Computed values

Calculations on an O atom (bonded to 2 In and 2 Zn; 2.82 Å from the defect) at an O vacancy holding one H (charge +1; as H on metal; the missing O was bonded to 3 In and 1 Ga; nearest metals In at 2.1 Å, In at 2.2 Å, Ga at 2.3 Å, In at 2.3 Å and Ga at 3.3 Å) in amorphous InGaZnO4 with LAK on r²SCAN geometries (remark: such values missed their lab check; a learned potential made the glass) yield a ¹⁷O quadrupolar coupling constant C_Q of 2.54 MHz.
Calculations on the gas-phase dissociative ionization e⁻ + GeH(OMe)3 → GeH(OMe)2 + OCH3⁺ (rearranged) + 2 e⁻ with PBE0-D3(BJ)//ωB97X-D3(BJ) (remark: not checked against measurements) yield a thermodynamic threshold (T = 0 K) of 11.01 eV.
With r²SCAN+rVV10, we obtain for CH4 adsorbed on the hydroxylated α-Al2O3 (0001) surface (15.3 bridging OH nm⁻²) (adsorbed without dissociation, 0.73/nm²) (remark: not checked against measurements) an adsorption energy (negative if bound) of -0.17 eV.
Calculations on 1-octanethiol adsorbed on methylated amorphous SiO2 (a model of SiOCH), with 2.8 Si-CH3 and 1.4 OH per nm² (2.90 nm² cell) with r²SCAN+rVV10 (remark: one patch of a glass that a learned potential made; the slab may have a lower form) yield a dipole moment change per cell upon adsorption (positive end outward = positive) of -0.07 e Å, a zero-point energy correction to the adsorption energy of 0.04 eV and an adsorption entropy from harmonic vibrational frequencies at 250 °C and 1 bar of -204 J/(mol K).